[r²SCAN+rVV10] Sc2C(0001)/BaNb4O6(001): interfacial work of separation = 2.38 J/m², minimum interfacial distance = 2.15 angstrom, ΔΦ (film relative to the substrate) = 1.07 eV
[r²SCAN+rVV10] LaN(100)/Rb2TeCl6(100): interfacial work of separation = 0.25 J/m², minimum interfacial distance = 3.18 angstrom, interface dipole = -0.90 eV
[r²SCAN+rVV10] La2TiO5(001)/GeSe(001): interfacial work of separation = 1.19 J/m², minimum interfacial distance = 1.78 angstrom, interface dipole = -2.42 eV
[r²SCAN+rVV10] YMg(100)/SrMnO3(100) (remark: this method failed a lab check: work of separation): interfacial work of separation = 7.25 J/m²
[r²SCAN+rVV10] interface between Cu(111) and N-terminated TaN(10−12) (tungsten carbide type): interfacial work of separation = 2.02 J/m², work of adhesion W_ad (at most 2γ_metal) = 2.02 J/m², equilibrium contact angle = 85 °, equilibrium interfacial distance d_0 = 1.56 angstrom
[r²SCAN+rVV10] SiGe(110)/hexagonal Si3N4(10-10): interfacial work of separation = 2.37 J/m², minimum interfacial distance = 1.74 angstrom, interface dipole = -0.70 eV
[r²SCAN+rVV10] AlB2-type YSi2(10-10)/MgO(100) (remark: this method failed a lab check: work of separation): interfacial work of separation = 0.47 J/m²
[r²SCAN+rVV10] interface between Cu(111) and anti-rutile-structured Ti2N(111): interfacial work of separation = 2.80 J/m², work of adhesion W_ad (at most 2γ_metal) = 2.80 J/m², equilibrium contact angle = 59 °, equilibrium interfacial distance d_0 = 2.12 angstrom
[r²SCAN+rVV10] Pm-3m TiIr3(100) on Fm-3m SnF3(100) (remark: this method failed a lab check: work of separation): interfacial work of separation = 1.33 J/m²
[r²SCAN+rVV10] TiW(100) [bcc (100)]/YSe(100): interfacial work of separation = 1.69 J/m², minimum interfacial distance = 2.59 angstrom, ΔΦ (film relative to the substrate) = 1.05 eV
[r²SCAN+rVV10] Ti(0001) on Ta-ended TaN(10−12) (tungsten carbide structure) (remark: this method failed its lab check): interfacial work of separation = 4.15 J/m², work of adhesion W_ad (at most 2γ_metal) = 4.15 J/m², equilibrium contact angle = 43 °
[r²SCAN+rVV10] Ge(111)/MgAl2C2(0001): interfacial work of separation = 1.52 J/m², minimum interfacial distance = 2.04 angstrom, interface dipole = 1.80 eV
[r²SCAN+rVV10] FeSi(100)/SrTe(100): interfacial work of separation = 1.03 J/m², minimum interfacial distance = 2.74 angstrom, interface dipole = 1.09 eV
[r²SCAN+rVV10] PbS(100)/CrN(100): interfacial work of separation = 1.01 J/m², minimum interfacial distance = 2.70 angstrom, interface dipole = -0.61 eV
[r²SCAN+rVV10] Pa-3 CuS2(110) on Pm-3m HoRh(110): interfacial work of separation = 3.63 J/m², minimum interfacial distance = 2.32 angstrom, ΔΦ (film relative to the substrate) = 1.69 eV
[r²SCAN+rVV10] Nb5Te4(100)/β-W(100): interfacial work of separation = 2.56 J/m², minimum interfacial distance = 2.63 angstrom, ΔΦ (film relative to the substrate) = -0.38 eV